Relaxed structures from a DFT study of interstitial Pt in MgZnO2 (Pmc21)

They can include metastable forms and reference structures, such as a clean host or a free molecule. Learned potentials proposed many of the starting structures, and made any amorphous part.

A periodic cell (Mg16O32PtZn16, charge +1, atomic moments summing to 0.9 μB), relaxed in r2SCAN with forces of up to 0.36 eV/Å left:
65
Lattice="-6.5291 5.614 5.1527 -6.5291 5.614 -5.1527 -6.5291 -5.614 5.1527" pbc="T T T"
Mg -6.537 4.645 -2.492
Mg -9.77 4.691 -2.49
O -9.807 6.662 -2.282
O -4.872 3.719 -2.06
O -8.153 3.713 -1.925
Mg -9.909 7.921 -0.766
Mg -6.467 0.934 -0.088
Zn -4.772 3.716 -0.092
Mg -9.78 0.955 0.019
Zn -11.533 3.61 0.004
Zn -7.965 3.604 0.041
Mg -12.983 6.564 0.053
Mg -3.249 0.933 0.186
Zn -11.609 9.546 0.176
O -4.911 1.876 0.518
O -11.41 7.634 0.549
O -11.456 1.744 0.614
O -8.09 1.748 0.605
O -6.352 4.588 0.646
O -13.048 4.668 0.621
Pt -9.122 5.855 0.592
O -13.196 10.394 0.705
O -9.849 4.109 0.854
Zn -5.072 1.831 2.425
Zn -14.534 1.819 2.472
Zn -11.363 7.416 2.533
Mg -9.768 -0.982 2.554
Mg -6.493 -0.978 2.627
Zn -11.402 1.824 2.596
Zn -8.143 1.828 2.597
Mg -13.081 4.588 2.586
Mg -6.462 4.582 2.61
Zn -14.682 7.463 2.583
Mg -9.783 4.561 2.852
O -8.141 -1.92 3.11
O -13.042 6.478 3.114
O -4.869 -1.885 3.205
O -9.77 0.878 3.175
O -6.53 0.874 3.238
O -11.479 3.682 3.248
O -8.079 3.684 3.25
O -16.306 6.511 3.207
O -13.03 0.893 3.257
O -4.784 3.644 3.305
O -14.769 3.667 3.255
O -9.831 6.485 3.365
Mg -6.551 -4.666 5.102
Zn -8.145 -1.848 5.1
Mg -9.765 0.936 5.146
Mg -13.027 0.881 5.223
Zn -11.397 3.679 5.227
Zn -8.174 3.678 5.23
Zn -14.553 3.975 5.215
O -14.722 2.017 5.65
O -8.115 -3.709 5.688
O -16.319 4.654 5.723
O -9.743 -0.927 5.753
O -11.406 1.807 5.777
O -8.132 1.808 5.764
O -9.785 4.636 5.814
O -12.95 4.741 5.819
Mg -9.791 -0.938 7.703
Zn -11.393 1.852 7.75
Zn -14.742 1.774 7.838
O -13.039 0.868 8.292

A periodic cell (Mg40O80PtZn40, charge +1, atomic moments summing to 0.9 μB), relaxed in r2SCAN with forces of up to 0.10 eV/Å left:
161
Lattice="13.0582 0 0 6.5291 5.614 -10.3053 6.5291 11.228 5.1527" pbc="T T T"
Mg 16.331 10.28 -7.752
Mg 6.527 4.639 -7.742
Mg 13.062 4.633 -7.749
Mg 9.794 4.664 -7.715
Mg 16.321 4.652 -7.727
Zn 8.159 7.481 -7.739
Zn 11.421 7.487 -7.729
Zn 14.702 7.479 -7.722
Zn 17.949 7.478 -7.72
Mg 13.06 10.259 -7.748
Mg 19.596 10.275 -7.734
Mg 9.791 10.207 -7.459
O 6.529 6.51 -7.162
O 13.054 6.509 -7.183
O 14.704 9.376 -7.17
O 17.957 9.376 -7.17
O 9.794 6.538 -7.12
O 16.328 6.521 -7.114
O 11.481 9.337 -7.051
O 21.167 9.332 -7.06
O 13.048 12.133 -7.123
O 16.328 12.147 -7.137
O 19.612 12.149 -7.136
O 22.793 12.149 -6.974
Zn 11.434 3.751 -5.155
Mg 13.019 6.547 -5.23
Mg 6.557 6.554 -5.205
Mg 9.791 6.57 -5.151
Zn 14.692 9.395 -5.209
Zn 17.959 9.388 -5.202
Mg 16.328 12.19 -5.168
Mg 19.592 12.182 -5.156
Zn 21.228 14.942 -5.17
Zn 24.471 14.934 -5.151
Zn 4.88 3.792 -5.145
Zn 8.169 3.755 -5.146
Zn 14.71 3.779 -5.142
Mg 16.323 6.59 -5.129
Zn 8.12 9.337 -5.08
Zn 11.467 9.338 -5.071
Mg 13.066 12.162 -5.134
Zn 14.702 14.962 -5.128
Zn 17.941 14.959 -5.131
Mg 9.77 12.174 -5.022
O 14.635 7.5 -4.704
O 17.999 7.501 -4.662
O 9.803 4.698 -4.554
O 13.059 4.706 -4.555
O 16.323 10.314 -4.562
O 14.695 13.073 -4.558
O 17.957 13.073 -4.556
O 13.04 15.88 -4.564
O 19.598 15.886 -4.568
O 22.856 15.898 -4.556
O 6.535 4.705 -4.549
O 16.323 4.726 -4.521
O 11.427 7.449 -4.543
O 8.16 7.453 -4.542
O 9.793 10.271 -4.523
O 13.094 10.305 -4.48
O 19.558 10.319 -4.505
O 11.438 13.064 -4.54
O 21.193 13.09 -4.513
O 16.323 15.919 -4.531
Zn 14.513 7.47 -2.787
Zn 18.073 7.455 -2.723
Zn 4.886 1.883 -2.564
Zn 8.165 1.863 -2.56
Zn 11.429 1.871 -2.558
Zn 14.702 1.879 -2.56
Mg 6.552 4.646 -2.581
Mg 9.812 4.659 -2.581
Mg 13.058 4.658 -2.589
Zn 8.178 7.473 -2.562
Zn 11.402 7.476 -2.561
Mg 16.31 10.314 -2.615
Zn 14.69 13.105 -2.572
Zn 17.964 13.095 -2.57
Mg 16.333 4.74 -2.532
Mg 9.792 10.253 -2.544
Mg 13.101 10.254 -2.516
Mg 19.548 10.258 -2.543
Zn 11.435 13.09 -2.549
Zn 21.204 13.088 -2.533
O 16.281 6.703 -2.279
O 8.188 3.747 -2.005
O 4.902 3.772 -1.981
O 11.44 3.753 -1.986
O 14.704 3.781 -1.991
O 6.541 6.522 -1.969
O 9.791 6.526 -1.951
O 13.04 6.528 -1.971
O 8.135 9.359 -1.971
O 11.447 9.361 -1.966
O 9.795 12.131 -1.967
O 16.322 12.148 -1.965
O 11.425 14.973 -1.985
O 14.691 14.978 -1.984
O 17.956 14.974 -1.989
O 21.22 14.975 -1.978
O 14.78 9.287 -1.871
O 17.862 9.309 -1.917
O 13.076 12.131 -1.944
O 19.568 12.121 -1.929
Mg 16.17 7.935 -0.765
Mg 6.57 0.923 0.033
Mg 9.816 0.93 -0.001
Mg 13.033 0.913 0.015
Mg 3.266 0.951 0.016
Zn 5.076 3.638 -0.022
Zn 14.568 3.644 -0.04
Zn 8.268 3.697 -0.022
Zn 11.45 3.743 0.003
Mg 6.545 6.526 -0.003
Mg 9.805 6.574 0.018
Mg 13.114 6.603 0
Zn 8.183 9.35 0.018
Zn 11.381 9.354 0.024
Zn 18.064 9.624 0.049
Mg 9.79 12.2 0.012
Mg 16.316 12.223 0.002
Mg 13.016 12.282 0.018
Mg 19.616 12.25 0.033
Zn 14.488 9.599 0.16
O 14.667 7.686 0.541
O 17.911 7.666 0.477
O 1.599 1.79 0.59
O 4.933 1.808 0.593
O 8.2 1.832 0.593
O 11.428 1.86 0.589
O 6.67 4.636 0.596
O 9.841 4.706 0.594
O 13.076 4.726 0.604
Pt 17.011 5.891 0.594
O 8.148 7.471 0.595
O 11.447 7.48 0.589
O 9.777 10.327 0.618
O 16.301 10.315 0.586
O 11.39 13.145 0.604
O 14.685 13.096 0.601
O 17.953 13.094 0.601
O 21.24 13.129 0.607
O 12.902 10.448 0.689
O 19.67 10.386 0.667
O 3.191 4.153 0.841
Zn 14.718 7.477 2.528
Zn 8.16 7.482 2.591
Zn 11.444 7.482 2.583
Mg 6.548 10.277 2.64
Mg 9.784 10.28 2.594
Mg 16.316 10.267 2.587
Zn 4.85 7.43 2.69
Mg 13.012 10.306 2.662
O 17.951 9.339 3.135
O 14.672 9.373 3.135
O 8.169 9.354 3.187
O 11.399 9.356 3.186
O 9.795 12.15 3.197
O 16.33 12.132 3.178
O 13.053 12.18 3.216
O 19.591 12.155 3.196

A periodic cell (Mg16O32PtZn16, charge +3, atomic moments summing to 0.9 μB), relaxed in r2SCAN with forces of up to 0.42 eV/Å left:
65
Lattice="-6.5291 5.614 5.1527 -6.5291 5.614 -5.1527 -6.5291 -5.614 5.1527" pbc="T T T"
Mg -6.56 4.618 -2.51
Mg -9.782 4.678 -2.517
O -9.774 6.666 -2.393
O -4.881 3.681 -2.113
O -8.176 3.7 -1.926
Mg -9.769 8.019 -0.956
Zn -4.543 3.593 -0.241
Mg -6.481 0.943 -0.095
Mg -13.037 0.915 -0.004
Mg -9.788 0.926 0.004
Zn -8.188 3.491 -0.008
Zn -11.553 3.603 0.02
Mg -12.873 6.487 0.07
Zn -11.549 9.548 0.1
Mg -3.251 0.911 0.276
O -4.952 1.933 0.521
O -10.974 7.225 0.527
O -8.114 1.708 0.638
O -11.418 1.754 0.624
O -13.067 4.636 0.66
Pt -9.146 6.036 0.653
O -13.138 10.304 0.686
O -7.29 5.064 0.768
O -9.932 4.314 0.868
Zn -14.47 1.821 2.392
Zn -5.09 1.8 2.434
Mg -9.767 -0.975 2.511
Mg -6.491 -0.982 2.638
Zn -11.369 1.821 2.594
Zn -8.144 1.793 2.64
Mg -13.098 4.57 2.61
Mg -6.596 4.633 2.633
Zn -11.325 7.349 2.577
Zn -14.661 7.443 2.557
Mg -9.823 4.541 2.944
O -8.16 -1.894 3.121
O -13.009 6.474 3.105
O -4.865 -1.875 3.231
O -9.774 0.848 3.188
O -13.015 0.87 3.209
O -16.277 6.515 3.204
O -6.512 0.864 3.269
O -14.817 3.644 3.253
O -8.131 3.648 3.267
O -4.836 3.64 3.277
O -11.513 3.653 3.279
O -9.796 6.471 3.428
Zn -8.127 -1.824 5.11
Mg -9.704 0.953 5.146
Mg -12.994 1.069 5.137
Zn -8.169 3.635 5.236
Zn -14.531 4.041 5.219
Zn -11.387 3.67 5.253
O -8.097 -3.711 5.63
O -14.674 2.086 5.607
O -9.798 -0.922 5.749
O -16.33 4.618 5.688
O -11.35 1.793 5.799
O -8.02 1.768 5.756
O -9.767 4.604 5.803
O -12.925 4.763 5.829
Mg -9.819 -0.91 7.693
Zn -11.37 1.867 7.773
Zn -14.693 1.799 8.027
O -13 0.882 8.349

A periodic cell (Mg40O80PtZn40, charge +3, atomic moments summing to 0.9 μB), relaxed in r2SCAN with forces of up to 0.13 eV/Å left:
161
Lattice="13.0582 0 0 6.5291 5.614 -10.3053 6.5291 11.228 5.1527" pbc="T T T"
Mg 6.514 4.635 -7.765
Mg 13.049 4.625 -7.78
Mg 16.277 10.297 -7.76
Mg 9.785 4.647 -7.721
Mg 16.305 4.648 -7.741
Zn 8.152 7.464 -7.745
Zn 11.405 7.469 -7.704
Zn 14.662 7.489 -7.723
Zn 17.943 7.485 -7.743
Mg 12.917 10.34 -7.716
Mg 19.565 10.259 -7.743
Mg 9.74 10.181 -7.375
O 14.587 9.424 -7.282
O 6.512 6.508 -7.204
O 13.041 6.5 -7.203
O 16.298 6.539 -7.174
O 17.907 9.388 -7.211
O 19.636 12.139 -7.158
O 16.338 12.161 -7.169
O 9.777 6.524 -7.13
O 21.122 9.31 -7.055
O 13.061 12.179 -7.065
O 11.426 9.316 -7.027
O 22.838 12.114 -6.931
Mg 6.56 6.545 -5.255
Zn 14.653 9.4 -5.287
Zn 11.425 3.75 -5.168
Zn 4.876 3.767 -5.183
Zn 8.139 3.759 -5.169
Zn 14.698 3.771 -5.178
Mg 13.02 6.53 -5.247
Mg 9.792 6.557 -5.163
Mg 16.325 6.589 -5.197
Zn 17.936 9.406 -5.247
Mg 16.325 12.208 -5.2
Mg 19.582 12.167 -5.166
Zn 21.211 14.935 -5.171
Zn 8.089 9.321 -5.069
Mg 13.085 12.162 -5.076
Zn 17.934 14.945 -5.145
Zn 14.697 14.96 -5.136
Zn 24.481 14.965 -5.12
Zn 11.459 9.309 -5.041
Mg 9.775 12.156 -4.963
O 14.641 7.511 -4.745
O 18.001 7.51 -4.735
O 6.509 4.706 -4.567
O 9.782 4.684 -4.569
O 13.057 4.697 -4.561
O 16.319 4.724 -4.591
O 8.155 7.436 -4.558
O 16.282 10.317 -4.626
O 11.442 13.078 -4.555
O 14.71 13.081 -4.55
O 17.956 13.063 -4.572
O 13.049 15.908 -4.584
O 19.589 15.897 -4.605
O 22.833 15.888 -4.575
O 11.434 7.419 -4.536
O 9.773 10.242 -4.53
O 13.09 10.285 -4.479
O 19.531 10.306 -4.513
O 21.184 13.08 -4.54
O 16.322 15.901 -4.536
Zn 14.558 7.417 -2.835
Zn 18.122 7.451 -2.828
Mg 16.294 10.352 -2.686
Zn 4.863 1.879 -2.609
Zn 8.133 1.861 -2.598
Zn 11.419 1.885 -2.554
Zn 14.703 1.889 -2.579
Mg 13.045 4.649 -2.599
Mg 6.505 4.666 -2.613
Mg 9.793 4.68 -2.614
Mg 16.308 4.736 -2.625
Zn 11.444 7.447 -2.554
Zn 8.218 7.476 -2.593
Mg 19.535 10.258 -2.554
Zn 11.441 13.078 -2.552
Zn 14.69 13.108 -2.568
Zn 17.96 13.099 -2.587
Zn 21.182 13.085 -2.552
Mg 9.787 10.228 -2.547
Mg 13.103 10.221 -2.515
O 16.343 6.685 -2.324
O 4.858 3.785 -1.997
O 8.135 3.778 -1.995
O 11.406 3.773 -1.987
O 14.707 3.795 -1.99
O 6.557 6.539 -2.004
O 13.1 6.522 -1.962
O 8.115 9.348 -1.971
O 11.449 9.338 -1.972
O 9.786 12.12 -2.01
O 13.081 12.1 -1.958
O 16.319 12.144 -1.97
O 11.413 14.963 -2.018
O 14.672 14.978 -1.995
O 17.952 14.97 -1.998
O 21.204 14.968 -2.009
O 9.811 6.529 -1.95
O 17.819 9.307 -1.934
O 19.556 12.114 -1.938
O 14.816 9.247 -1.839
Mg 16.33 8.079 -0.978
Zn 4.824 3.576 -0.085
Zn 8.476 3.573 -0.13
Zn 14.555 3.65 -0.051
Mg 6.564 6.749 -0.081
Mg 3.24 0.911 0.006
Mg 6.518 0.928 0.004
Mg 9.794 0.912 0.017
Mg 13.028 0.944 0.016
Zn 11.446 3.755 -0.007
Mg 9.873 6.609 0.015
Mg 13.239 6.553 0
Zn 11.402 9.339 0.015
Zn 8.211 9.378 0.012
Zn 18.073 9.746 0.046
Mg 9.792 12.198 -0.027
Mg 13.025 12.232 0.003
Mg 16.313 12.261 -0.011
Mg 19.623 12.28 0.021
Zn 14.596 9.571 0.155
O 17.944 7.771 0.387
O 15.118 7.309 0.539
O 1.613 1.821 0.58
O 4.886 1.817 0.605
O 8.144 1.856 0.571
O 11.396 1.878 0.566
O 9.787 4.733 0.58
O 13.054 4.706 0.6
O 8.203 7.486 0.598
O 11.571 7.463 0.573
O 9.816 10.328 0.604
O 16.311 10.348 0.604
O 11.404 13.119 0.571
O 14.667 13.1 0.586
O 17.954 13.092 0.608
O 21.257 13.133 0.592
O 5.715 5.152 0.73
Pt 16.941 6.131 0.667
O 12.988 10.357 0.666
O 19.701 10.412 0.663
O 3.091 4.398 0.854
Zn 8.168 7.505 2.599
Zn 11.463 7.484 2.57
Zn 14.755 7.456 2.637
Mg 6.563 10.314 2.646
Mg 9.795 10.283 2.583
Mg 16.322 10.309 2.608
Mg 13.02 10.295 2.653
Zn 4.871 7.491 2.9
O 14.688 9.354 3.094
O 17.955 9.391 3.145
O 8.173 9.373 3.177
O 11.409 9.352 3.169
O 9.79 12.156 3.189
O 13.031 12.182 3.186
O 16.296 12.173 3.195
O 19.588 12.191 3.196

A periodic cell (Mg16O32PtZn16, charge +1, atomic moments summing to 0.9 μB), relaxed in r2SCAN with forces of up to 0.18 eV/Å left:
65
Lattice="-6.5291 5.614 5.1527 -6.5291 5.614 -5.1527 -6.5291 -5.614 5.1527" pbc="T T T"
Mg -6.552 4.661 -2.57
O -8.176 3.763 -1.988
O -9.776 6.517 -2.027
O -4.96 3.758 -1.93
Mg -6.472 1.074 -0.087
Zn -11.353 3.664 -0.074
Mg -9.836 6.463 -0.068
Mg -13.003 0.932 0.033
Mg -9.751 0.905 -0.001
Mg -3.286 0.953 0.017
Zn -8.15 3.759 -0.011
Zn -4.943 3.778 0.031
Zn -11.508 9.396 -0.039
O -13.023 4.74 0.29
O -8.135 1.87 0.545
O -11.371 7.507 0.54
O -11.385 1.841 0.582
O -4.865 1.915 0.593
O -9.809 4.646 0.58
O -6.539 4.74 0.604
O -13.103 10.311 0.622
O -6.338 -0.751 0.821
O -10.065 -0.836 0.87
Mg -12.863 4.788 2.223
Mg -3.265 -0.98 2.532
Zn -14.684 1.787 2.489
Zn -8.148 1.919 2.522
Mg -9.726 4.678 2.534
Zn -11.355 7.555 2.533
Zn -11.422 1.903 2.555
Zn -4.884 1.879 2.564
Mg -6.487 4.657 2.559
Zn -14.672 7.501 2.588
O -14.619 3.763 2.7
Mg -6.528 -0.918 2.78
Mg -9.921 -0.807 2.855
O -8.246 -1.894 3.029
O -4.875 -1.881 3.125
O -11.371 3.801 3.058
O -8.117 3.789 3.147
O -4.84 3.772 3.144
O -12.984 6.584 3.053
O -13.055 0.937 3.165
O -6.529 1.001 3.163
O -9.776 1.066 3.237
O -16.296 6.509 3.162
O -9.835 6.509 3.222
Pt -13.864 4.184 4.459
Zn -8.176 -1.877 5.136
Mg -13.09 1.006 5.148
Mg -6.524 1.074 5.1
Zn -11.331 3.734 5.064
Zn -8.161 3.76 5.123
Mg -9.781 1.053 5.182
O -8.141 -3.762 5.644
O -9.791 -0.862 5.62
O -11.444 1.896 5.73
O -9.786 4.696 5.728
O -8.146 1.902 5.758
O -14.786 1.586 5.941
Zn -15.356 3.369 6.102
Mg -9.803 -0.921 7.606
Zn -11.395 1.868 7.713
Zn -14.645 1.68 7.961
O -12.961 0.88 8.385

A periodic cell (Mg16O32PtZn16, charge +4), relaxed in HSE06:
65
Lattice="-6.5291 5.614 5.1527 -6.5291 5.614 -5.1527 -6.5291 -5.614 5.1527" pbc="T T T"
O -6.286 4.832 -4.408
Mg -9.851 4.682 -2.524
Mg -6.763 4.549 -2.413
O -4.861 4.015 -2.135
O -9.744 6.555 -1.974
O -8.322 3.682 -1.918
Mg -9.699 1.029 -0.371
Zn -11.439 9.247 -0.196
Mg -6.525 1.007 0.004
Mg -3.238 1.008 0.009
Mg -13.028 6.566 -0.017
Mg -9.793 6.582 -0.011
Zn -11.4 3.739 0.083
Zn -8.263 3.739 0.061
Zn -4.985 3.719 0.109
O -11.372 1.659 0.479
O -8.193 1.857 0.518
O -6.577 4.697 0.5
O -4.883 1.881 0.573
O -9.825 4.727 0.637
O -11.415 7.5 0.561
O -12.983 4.722 0.689
Pt -11.301 0.09 1.771
Zn -8.143 1.865 2.478
Mg -6.568 4.627 2.487
Zn -14.582 7.518 2.546
Zn -11.373 7.54 2.511
Mg -6.527 -0.926 2.623
Zn -4.892 1.805 2.562
Zn -14.659 1.887 2.595
Mg -13.048 4.759 2.647
Mg -9.781 4.785 2.587
O -16.332 6.5 2.765
O -9.869 0.891 3.016
O -4.921 3.731 3.025
O -12.809 0.865 3.079
O -8.189 3.749 3.142
O -4.917 -1.887 3.232
O -6.555 0.944 3.173
O -14.671 3.77 3.203
O -12.997 6.651 3.19
O -9.782 6.651 3.193
O -8.01 -1.939 3.299
O -11.4 3.99 3.309
Zn -11.285 2.158 3.433
Mg -9.598 -0.984 3.516
Mg -6.589 -4.647 4.977
Zn -8.348 3.68 5.057
Mg -13.092 0.962 5.195
Zn -14.711 3.796 5.203
Zn -7.92 -1.974 5.284
Zn -11.461 4.001 5.312
O -9.753 -0.969 5.553
O -11.443 1.966 5.579
O -16.516 4.872 5.643
O -14.701 1.916 5.687
O -8.093 1.914 5.722
O -8.107 -3.802 5.802
Mg -9.771 0.99 5.755
O -13.141 4.774 5.815
O -9.744 4.756 5.814
Mg -9.777 -1.09 7.626
Zn -14.703 1.904 7.666
Zn -11.53 1.935 7.692
O -13.075 0.884 8.19

A periodic cell (Mg16O32PtZn16, charge +3, net moment 1 μB), relaxed in HSE06 with forces of up to 0.26 eV/Å left:
65
Lattice="-6.5291 5.614 5.1527 -6.5291 5.614 -5.1527 -6.5291 -5.614 5.1527" pbc="T T T"
Mg -6.497 4.619 -2.726
O -8.165 3.697 -2.261
O -9.787 6.47 -2.123
O -4.915 3.713 -2.001
Zn -8.166 3.577 -0.303
Mg -9.816 6.596 -0.18
Mg -9.805 0.928 -0.003
Mg -6.526 0.929 -0.004
Mg -3.241 1.034 0.017
Zn -11.378 3.758 0.006
Zn -4.952 3.758 0.006
Zn -11.208 9.249 0.113
O -13.001 10.28 0.361
O -8.165 1.845 0.524
O -11.425 1.879 0.52
O -4.906 1.879 0.52
O -9.582 4.745 0.535
O -6.75 4.745 0.537
O -12.995 4.696 0.578
O -11.387 7.406 0.612
Pt -8.166 5.487 1.812
Mg -3.305 -0.995 2.426
Zn -11.443 1.847 2.501
Zn -8.166 1.829 2.5
Zn -4.887 1.847 2.501
Zn -14.694 1.878 2.536
Mg -13.065 4.639 2.539
Zn -14.694 7.337 2.575
Zn -11.429 7.43 2.566
Mg -9.829 -0.878 2.652
Mg -6.502 -0.877 2.652
O -13.072 0.855 3.03
O -14.694 3.746 3.138
O -9.621 6.409 3.078
O -4.887 -1.9 3.151
O -9.817 0.99 3.173
O -6.514 0.991 3.172
O -16.367 6.487 3.186
O -13.022 6.487 3.186
O -8.165 -1.694 3.251
O -11.595 3.631 3.27
O -4.735 3.632 3.27
O -8.166 3.67 3.268
Mg -9.934 4.464 3.419
Mg -6.398 4.465 3.416
Mg -13.044 0.98 4.973
Mg -9.822 0.947 5.136
Mg -6.509 0.947 5.136
Zn -14.695 3.843 5.09
Mg -6.561 -4.58 5.17
Zn -8.165 -1.787 5.23
Zn -11.653 3.635 5.266
Zn -8.165 3.618 5.383
O -9.859 4.666 5.514
O -8.165 -3.691 5.703
O -9.866 -0.918 5.731
O -14.694 1.887 5.685
O -11.473 1.792 5.765
O -8.165 1.76 5.755
O -16.276 4.712 5.845
O -13.114 4.713 5.845
Mg -9.795 -0.975 7.692
Zn -11.43 1.817 7.719
Zn -14.692 2.233 7.69
O -13.241 0.796 8.231

A periodic cell (Mg16O32PtZn16, charge +2), relaxed in HSE06 with forces of up to 0.26 eV/Å left:
65
Lattice="-6.5291 5.614 5.1527 -6.5291 5.614 -5.1527 -6.5291 -5.614 5.1527" pbc="T T T"
Mg -6.559 4.615 -2.507
Mg -9.778 4.686 -2.474
O -9.768 6.678 -2.375
O -4.876 3.683 -2.101
O -8.168 3.684 -1.939
Mg -9.691 7.98 -0.887
Zn -4.55 3.593 -0.233
Mg -6.474 0.955 -0.094
Mg -9.797 0.924 -0.001
Zn -8.265 3.499 -0.008
Zn -11.533 3.601 0.025
Mg -12.871 6.486 0.067
Zn -11.54 9.472 0.098
Mg -3.246 0.905 0.27
O -4.946 1.935 0.537
O -10.989 7.236 0.527
O -11.439 1.73 0.619
O -8.114 1.692 0.63
O -13.067 4.634 0.661
O -7.303 5.062 0.746
Pt -9.132 6.029 0.655
O -13.116 10.28 0.682
O -9.919 4.219 0.878
Zn -14.472 1.825 2.405
Mg -9.768 -0.969 2.509
Zn -5.062 1.827 2.46
Mg -6.489 -0.972 2.637
Zn -11.367 1.831 2.586
Zn -8.139 1.803 2.628
Mg -13.088 4.576 2.614
Mg -6.629 4.652 2.611
Zn -11.304 7.345 2.561
Zn -14.661 7.436 2.559
Mg -9.832 4.551 2.852
O -8.161 -1.874 3.135
O -13.002 6.48 3.103
O -4.875 -1.881 3.222
O -13.007 0.871 3.197
O -9.771 0.855 3.185
O -16.289 6.514 3.194
O -6.503 0.876 3.264
O -8.144 3.65 3.277
O -14.811 3.655 3.255
O -11.512 3.656 3.294
O -4.858 3.666 3.264
O -9.793 6.477 3.432
Mg -6.523 -4.719 5.135
Zn -8.123 -1.841 5.109
Mg -9.715 0.949 5.147
Mg -13.037 1.091 5.131
Zn -8.174 3.641 5.238
Zn -14.52 4.042 5.242
Zn -11.371 3.681 5.257
O -8.094 -3.719 5.65
O -14.622 2.145 5.673
O -16.337 4.621 5.685
O -9.796 -0.927 5.752
O -11.363 1.791 5.788
O -8.028 1.764 5.755
O -9.759 4.606 5.846
O -12.911 4.781 5.83
Mg -9.825 -0.919 7.702
Zn -11.392 1.861 7.763
Zn -14.711 1.821 7.898
O -13.023 0.893 8.341

A periodic cell (Mg16O32PtZn16, charge +1, net moment 1 μB), relaxed in HSE06 with forces of up to 0.28 eV/Å left:
65
Lattice="-6.5291 5.614 5.1527 -6.5291 5.614 -5.1527 -6.5291 -5.614 5.1527" pbc="T T T"
Mg -6.507 4.665 -2.56
O -8.18 3.762 -2.092
O -4.93 3.7 -1.981
O -9.747 6.529 -1.955
Mg -9.991 0.821 -0.356
Mg -6.521 0.921 -0.121
Zn -8.17 3.828 -0.097
Mg -3.305 0.956 -0.018
Zn -11.424 3.709 -0.022
Zn -4.913 3.726 -0.012
Mg -9.77 6.569 0.007
Zn -11.491 9.29 -0.037
O -8.234 1.849 0.14
Mg -12.929 6.421 0.275
O -11.473 1.812 0.488
O -6.547 4.708 0.55
O -4.952 1.836 0.572
O -9.794 4.68 0.588
O -11.364 7.471 0.645
O -13.022 10.332 0.644
O -13.07 4.553 0.659
Pt -8.97 1.409 1.876
Mg -9.848 -1.084 2.501
Zn -4.81 1.827 2.541
Zn -14.692 1.851 2.545
Zn -11.533 1.893 2.494
Mg -6.486 4.764 2.51
Mg -6.57 -0.907 2.58
Mg -3.319 -0.932 2.608
Mg -13.074 4.568 2.606
Mg -9.764 4.614 2.574
Zn -14.681 7.493 2.552
Zn -11.385 7.455 2.602
O -16.356 6.489 2.871
O -13.066 6.484 3.043
O -8.184 -1.878 3.128
O -4.953 3.716 3.122
O -4.934 -1.844 3.157
O -13.068 0.919 3.154
O -14.708 3.711 3.179
O -11.412 3.725 3.159
O -9.79 6.493 3.179
O -9.961 0.764 3.373
O -6.266 0.845 3.441
O -8.066 4.018 3.36
Zn -7.503 2.244 3.537
Mg -6.591 -4.675 5.113
Zn -8.174 -1.915 5.105
Mg -13.061 0.978 5.111
Zn -11.462 3.749 5.141
Zn -14.708 3.724 5.161
Mg -9.802 0.92 5.343
Zn -8.209 3.932 5.376
O -8.08 1.894 5.598
O -16.393 4.645 5.637
O -8.203 -3.788 5.723
O -9.799 -0.998 5.738
O -14.677 1.851 5.746
O -11.451 1.882 5.703
O -13.088 4.72 5.74
O -9.889 4.733 5.806
Mg -9.802 -1.072 7.675
Zn -14.701 1.847 7.72
Zn -11.494 1.949 7.654
O -13.039 0.965 8.31

A periodic cell (Mg16O32PtZn16), relaxed in HSE06:
65
Lattice="-6.5291 5.614 5.1527 -6.5291 5.614 -5.1527 -6.5291 -5.614 5.1527" pbc="T T T"
Mg -6.492 4.511 -2.676
O -9.837 6.359 -2.081
O -8.143 3.705 -2.012
O -4.934 3.656 -1.947
Mg -9.771 6.541 -0.076
Mg -12.987 0.881 -0.043
Mg -3.298 0.881 -0.044
Mg -9.807 0.972 0.006
Mg -6.477 0.971 0.006
Zn -11.322 3.717 0.01
Zn -4.962 3.717 0.01
Zn -8.143 3.751 -0.029
Mg -13.031 6.695 0.015
Zn -11.254 9.369 -0.024
O -12.971 4.76 0.366
O -8.142 1.851 0.547
O -13.009 10.235 0.521
O -11.435 1.873 0.588
O -4.85 1.873 0.588
O -9.748 4.693 0.609
O -6.536 4.693 0.609
O -11.356 7.491 0.573
O -9.942 -0.74 0.929
O -6.343 -0.74 0.929
Zn -14.672 1.458 2.322
O -14.671 3.857 2.395
Mg -12.966 4.709 2.403
Mg -3.264 -1.102 2.477
Zn -8.143 1.885 2.536
Zn -11.372 7.451 2.545
Zn -11.44 1.878 2.566
Zn -4.845 1.879 2.565
Mg -9.767 4.643 2.575
Mg -6.518 4.643 2.575
Zn -14.672 7.422 2.63
Mg -9.907 -0.857 2.942
Mg -6.379 -0.857 2.943
O -8.143 -1.806 3.084
O -12.978 0.745 3.071
O -11.43 3.771 3.131
O -8.143 3.753 3.138
O -4.854 3.772 3.131
O -4.823 -1.958 3.206
O -9.778 1.061 3.233
O -6.506 1.062 3.233
O -16.334 6.502 3.176
O -13.009 6.502 3.175
O -9.779 6.505 3.163
Pt -14.671 2.996 4.181
Mg -13.042 0.926 5.077
Zn -8.143 3.734 5.106
Zn -11.561 3.754 5.128
Mg -9.783 1.08 5.168
Zn -8.142 -1.886 5.34
O -9.842 -0.854 5.519
O -8.142 -3.857 5.571
O -11.458 1.877 5.725
O -9.806 4.621 5.673
O -14.671 1.768 5.831
O -8.142 1.884 5.804
Zn -14.672 4.229 6.189
Mg -9.847 -0.905 7.557
Zn -11.442 1.838 7.697
Zn -14.671 1.841 7.822
O -13.035 0.891 8.316
